DFT results

monoclinic Ba₂Sr₂Ca₅ in C2/m, monoclinic by DFT-r2SCAN => total magnetic moment per atom 0.00 μB/atom
monoclinic Rb₂RuBr₄F₂ in C2/m, monoclinic by r2SCAN+rVV10 => total magnetic moment per atom 0.00 μB/atom